Simulation summary

ferroelectric LiTaO3, Au_i, under the most favourable growth conditions for the dopant, Δμ_Au = 0 eV relative to the elemental phase | r2SCAN with HSE06 band edges (remark: a lower state may be missing; an unsure finite-size correction; the guest may have taken a host atom's site; not checked against measurements) | defect formation energy at the valence band maximum (q = +5) -7.08 eV | defect formation energy at the valence band maximum (q = +4) -5.35 eV
Si diffusion along the Σ7 (321)[-111] symmetric tilt grain boundary in bcc W | PBEsol (remark: the same calculation in r2SCAN missed its lab check) | segregation energy relative to the most stable site in bulk W (negative = favourable) -1.21 eV
loss of one H atom from adsorbed H2O to the Mo(110) surface, leaving OH* and H*, at a CO precoverage of 12.5 per nm², cell cross-section 1.12 nm^2 | harmonic transition-state theory on optB88-vdW//rev-vdW-DF2 (remark: the same calculation in rev-vdW-DF2 missed its lab check on clean surfaces' barriers) | log10 of the forward rate constant in s⁻¹ at 200 °C 7.6 | log10 of the forward rate constant in s⁻¹ at 300 °C 8.7 | log10 of the forward rate constant in s⁻¹ at 400 °C 9.4 | log10 of the reverse reaction rate per site in s⁻¹ at unit coverages and 300 °C 0.2
amorphous In-Zn oxide (In:Zn = 2:1), O atom (bonded to 4 In; 3.53 Å from the defect) at an O vacancy (charge +2; the missing O was bonded to 3 In; nearest metals In at 2.0 Å, In at 2.0 Å, In at 2.2 Å, In at 3.4 Å and In at 3.4 Å) | LAK on r2SCAN geometries (remark: such values missed their lab check; a learned potential made the glass; the sign means little, as η is near 1) | oxygen-17 quadrupolar coupling C_Q -1.86 MHz
the product complex of the gas-phase protolysis MoO2(acac)2 + HCl → MoO2(acac)Cl + Hacac, singlet; Hacac: acetylacetone (enol), acac: acetylacetonate | PBE0-D3(BJ)//ωB97X-D3(BJ) (remark: not checked against measurements) | H − H(separated reactants) at 298 K -52.2 kJ/mol
one zinc atom on free-standing monolayer 1H-MoTe2 with one molybdenum vacancy | r2SCAN+rVV10 (remark: not checked against measurements) | barrier to cross the sheet from its most stable binding site 2.21 eV
sapphire (Al2O3), Pt_Al, charge +2, spin 1/2, about C1 symmetry, nucleus: O with 3 Al at 1.87 to 2.02 Å and 1 Pt at 1.96 Å, 1.96 Å from the atom with the most spin, mean of 2 alike | DD-PBE0 on HSE06 geometries | isotropic ¹⁷O HFCC -3.93 MHz | anisotropic ¹⁷O hyperfine coupling constant b (A∥ = a + 2b) -6.18 MHz | CQ(¹⁷O) -7.31 MHz | ∫(ρ↑ − ρ↓) dV over the atom's Voronoi cell 0.029 electrons
amorphous Ga-Zn oxide (Ga:Zn = 5:1), O atom (bonded to 3 Ga at 1.86 to 1.96 Å), defect-free, quenched sample 7 | HSE06 on r2SCAN geometries (remark: such values missed their lab check; a learned potential made the glass) | oxygen-17 quadrupolar coupling C_Q 7.13 MHz
gallium zinc oxide (amorphous, 1 Ga per 1 Zn), O atom (bonded to 2 Ga and 1 Zn; 3.69 Å from the defect) at interstitial H (charge -1; as H on metal; nearest metals Zn at 1.7 Å, Zn at 1.8 Å, Zn at 2.3 Å, Zn at 2.4 Å and Zn at 2.7 Å) | LAK on r2SCAN geometries (remark: such values missed their lab check; a learned potential made the glass; usually not the lowest form at this charge; includes a lasting rearrangement of the glass) | oxygen-17 quadrupolar coupling C_Q 5.07 MHz
In2O3 (amorphous), In atom (bonded to 6 O; to 5 O without the defect; 3.45 Å from the defect) at an O vacancy (charge +2; the missing O was bonded to 3 In; nearest metals In at 2.2 Å, In at 2.3 Å, In at 2.4 Å, In at 3.1 Å and In at 3.2 Å) | HSE06 on r2SCAN geometries (remark: such values missed their lab check, which had only other elements; a learned potential made the glass) | indium-115 quadrupolar coupling C_Q 269 MHz
rhombohedral LaAlO3 (R-3c), Be on La's site | DD-RSH-CAM (remark: a charge may not be stable; this method missed its lab check on levels) | emission FWHM at 300 K for electron capture in charge state 0 0.76 eV
wurtzite GaN, (V_Ga + Fe_Ga) complex, total magnetic moment 5 μB for q = -1 and 6 μB for q = -2 | DD-r2SCAN (remark: may be a broken-symmetry spin state; the spin is unsure; the carrier's state changes on the way, so the curve is extrapolated; such barriers missed their lab check, and real ones can be far lower) | nonradiative electron capture barrier in the Marcus approximation, charge state -1 before capture 0.64 eV